r²SCAN+rVV10 gives initially bare Ag(111), after adsorbing 10.4 Cl per nm² (0.86 nm² cell) (remark: a rebuilt layer, which a real surface needn't reach) a ⟨Q_Bader⟩ for added Cl bound to 4 Ag, the highest of which is more than 0.6 Å above it of -0.56 e and a ⟨d(Cl–Ag)⟩ for added Cl with 4-fold Ag coordination and at least one bonded Ag more than 0.6 Å above it of 2.718 Å.